According to HSE06@PBE, GeSi2 (P3m1) (+2% uniaxial strain along [0001]) has a theoretical direct band gap of 1.995 eV.
At the DFT-PBEsol level, AlGaIn2S6 (P-6m2, no. 187) shows a mh* (harmonic average over directions) of 0.865 m0, a shear modulus (VRH average) of 30.09 GPa, a Hill-averaged Young's modulus of 80.52 GPa, a C11 of 117.0 GPa and a C12 of 82.71 GPa.
At the DFT-PBE level, a sheet of GeS shows a theoretical band-gap energy of 1.75 eV.
At the DFT-PBEsol level, PbBaH6 (R-3m, no. 166) (at 12 GPa) shows an average volume per atom of 10.5 Å3/atom.
According to revPBE, Ni6FeMn (P4/mmm, no. 123) has a D(E) averaged from about 0.2 eV below to about 0.2 eV above EF of 0.679 states/eV per atom, an electron spin polarization in an energy window around EF of -43.22 % and a maximum site-projected spin moment of 3.287 μB.
According to DFT-PBEsol, Be4SeTe3 (P-4m2) has an average volume per atom of 20.8 Å3/atom.
According to DFT-r2SCAN, PtIrGe2 (Pmc2_1, no. 26) has a D(E) averaged from about 0.2 eV below to about 0.2 eV above EF of 0.151 states/eV per atom.
At the GW (G0W0@PBE) level, h-MgO (P6_3/mmc, no. 194) (+2.25% uniaxial deformation along [0001]) shows a theoretical direct band gap of 5.326 eV. Experimentally, unstrained MgO (Fm-3m) has a band gap of 7.83 eV.
According to DFT-r2SCAN, NbLiO2 (P6_3/mmc, no. 194) (+2% isotropic strain within the (0001) plane) has a mh* (harmonic average over directions) of 0.608 m0, an E(ε) − E(0) of 12.57 meV/atom and an average in-plane stress (tensile positive) of 10.57 GPa.
At the PET-OMAD-S (machine-learned potential) level, Ti2VTa2C5 (R-3m) (-1.5% biaxial strain in the (0001) plane) shows an average volume per atom of 9.9 Å3/atom.
According to MACE-MPA-0 (machine-learned potential), KBiTi2O6 (Pmm2) (at 7.5 GPa) has an average volume per atom of 12.0 Å3/atom.
According to DFT-HSE06, ScGaO3 (P3m1, no. 156) (constrained to the AlScO3 lattice) has a theoretical band-gap energy of 3.71 eV.
At the MACE-MPA-0 (machine-learned potential) level, pyrite-type PtP2 shows a K0 of 182 GPa.
At the Stillinger-Weber (force field) level, CdHgSSe (P3m1) (+0.75% uniaxial strain along [11-20]) shows a lowest ω_opt(Γ) (< 0 if imaginary) of 67.64 cm-1.
According to HSE06@PBE, AlGa2InAs4 (Cm, no. 8) has a theoretical direct band gap of 0.891 eV.
According to PET-OMat-S (machine-learned potential), wurtzite SiGe (P6_3mc, no. 186) (+1.6% isotropic strain within the (10-10) plane) has an E(ε) − E(0) of 5.526 meV/atom and an average in-plane stress (tensile positive) of 2.504 GPa.